DFT results

A (110)-oriented surface of B2 MgRh (8.8 Å film) was studied in GGA-PBE, where its vacuum work function equals 4.3 eV.
Ni₂P₂As₃F₃ (Cm, no. 8) was studied in rev-vdW-DF2, where its atomic volume equals 19 Å³ per atom.
Mercury on the indium site in AgInAsCl (I2₁2₁2₁, no. 24) (1 in 8) was studied in GGA-PBEsol, where its theoretical energy gap between occupied and unoccupied states equals 0.000 eV.
Within GGA-PBEsol, a (001)-oriented surface of barite-type KO₄Cl (10.9 Å film) is found to have a mean nearest-neighbour (NN) spacing of 1.686 Å, a z_max − z_min of the slab's atomic positions of 10.17 Å and a shortest nearest-neighbor distance of 1.446 Å.
Within HSE06@PBE, a (001)-oriented surface of rock-salt PbSe (18.3 Å film) is found to have a conduction band minimum below the vacuum level of 3.6 eV. Measurements on PbSe (Fm-3m) find an electron affinity of 4.2 eV.
A neutral oxygen vacancy (site 5 of 5) in LaAs₃O₉ (C222₁, no. 20) (26-atom cell, from the pure elements) was studied in PBEsol+D3 (remark: doubtful: it includes the strain energy of another functional's geometry), where its formation enthalpy equals 1.3 eV.
A (111)-oriented surface of bcc K (10.5 Å film) was studied in GGA-PBE (remark: doubtful), where its DOS within ~0.2 eV of EF equals 0.956 states/eV per atom.
A (001)-oriented surface of bcc Mo (11.0 Å film) was studied in r2SCAN+rVV10, where its vacuum work function equals 4.0 eV. Measurements on it find a work function of 4.4 eV (single crystal, (001) face).
A (112̄0)-oriented surface of Hg₂AsI (R3m, no. 160) (9.0 Å film) was studied in GGA-PBEsol, where its IP equals 5.3 eV.
A sheet of PbMnCl2I2 (P2/m) (2 layers) was studied in DFT-LDA, where its IP equals 6.0 eV.
Within PET-OMat-S (machine-learned potential), Au substituting for Zn in Mg2ZnO3 (P2/m) (1 in 8) is found to have a substitutional energy of 4.9 eV.
Within GGA-PBEsol, In₂GaAl₂As₅ (R3m, no. 160) is found to have a Hill shear modulus of 33.49 GPa, a Young's modulus (Voigt–Reuss–Hill average) of 85.53 GPa, a C11 of 114.4 GPa, a C12 of 40.82 GPa, a C13 of 34.83 GPa and a C33 of 125.9 GPa.
Ga substituting for C in CsCNS (Pnma) (1 in 8) was studied in GGA-PBEsol, where its total spin magnetic moment of the cell equals 1 μB and its highest spin magnetic moment among all atomic sites equals 0.540 μB.
A (001)-oriented surface of rock-salt SiC (8.1 Å film) was studied in PBE+D3, where its vacuum work function equals 4.6 eV. Measurements on SiC (phase not stated) find a work function of 3.5 eV (effective Richardson value, thermionic emission).
A (112̄0)-oriented surface of ordered Mg₀.₅Cd₀.₅S (R3m, no. 160) (4.1 Å film) was studied in vdW-DF, where its theoretical Eg (direct) equals 3.055 eV.
Within GGA-PBEsol, silicon on the aluminum site in La₂FeAlO₆ (R3̄, no. 148) (1 in 4) is found to have an a of 5.435 Å, a c lattice constant of 13.10 Å, a doped-site bond distance d_avg, averaged over the 6 nearest neighbours of 1.805 Å and an atomic volume change ΔΩ/Ω0 of -1.950 %.
A (100)-oriented surface of Cs₂LiVS₄ (Fddd, no. 70) (5.8 Å film) was studied in GGA-PBEsol, where its mean nearest-neighbour (NN) spacing equals 2.463 Å, its z_max − z_min of the slab's atomic positions equals 7.177 Å and its shortest nearest-neighbor distance equals 2.072 Å.
Within HSE03, a 2D form of InSbSeTe₂ (R3m, no. 160) (1 layer) is found to have a theoretical Eg (direct) of 1.024 eV.
Within r2SCAN+D3(BJ)-ATM, tin on the aluminum site (site 2 of 4) in ordered AlSe₀.₇₅S₀.₂₅ (P3m1, no. 156) (1 in 16) (remark: doubtful) is found to have a total spin magnetic moment of the cell of 0.111 μB and a highest spin magnetic moment among all atomic sites of 0.005 μB.
Within RPBE, a (001)-oriented surface of Sc₂TaNbO₈ (Immm, no. 71) (10.3 Å film) is found to have an IP of 6.9 eV.
B₄P₂AsSb (Pmm2, no. 25) was studied in HSE06@PBE, where its theoretical bandgap energy equals 1.3 eV.
Within PET-OMAD-S (machine-learned potential), Cd₂HgZn₂Se₅ (Cm, no. 8) is found to have a bulk modulus K of 55 GPa.
Within GGA-PBEsol, HfTi₂VO₈ (Pm, no. 6) is found to have a highest spin magnetic moment among all atomic sites of 0.867 μB.
Within MACE-MPA-0 (machine-learned potential), a (100)-oriented surface of Sr₂TiSnO₆ (I4/m, no. 87) (5.7 Å film) is found to have an E_surf of 0.9 J/m^2.
Within DFT-LDA, the (001) surface of BiSeCl (Pnma) (11.7 Å film) is found to have a conduction band minimum below the vacuum level of 4.7 eV.
Within GGA-PBEsol, silicon on the aluminum site (site 1 of 4) in CuAl₇ (C2/m, no. 12) (1 in 21) is found to have a DOS within ~0.4 eV of EF of 0.366 states/eV per atom.
A (112̄0)-oriented surface of AlB2-type YB₂ (11.5 Å film) was studied in GGA-PBEsol, where its vacuum work function equals 3.0 eV.
Sc2InCu3O6 (C2/m) was studied in MACE-MPA-0+D3(BJ) (machine-learned potential), where its bulk modulus K equals 135 GPa.
A (112̄0)-oriented surface of 3R-CuInO₂ (6.7 Å film) was studied in GGA-PBE, where its IP equals 4.7 eV.
Within revPBE, tellurium on the selenium site (next to 4 Mg and 2 Zn) in ordered Mg₀.₅Zn₀.₅Se (P4/mmm, no. 123) (1 in 16) is found to have a DOS within ~0.4 eV of EF of 0.088 states/eV per atom.
D022-TiGa₃ (I4/mmm, no. 139) was studied in PBE+rVV10L, where its DOS within ~0.2 eV of EF equals 0.378 states/eV per atom and its mean Fermi velocity ⟨vF⟩ equals 5.364 10⁵ m/s.
GaInO₃ (R32, no. 155) was studied in SevenNet-l3i5 (machine-learned potential), where its formation energy per atom equals -1.7 eV per atom.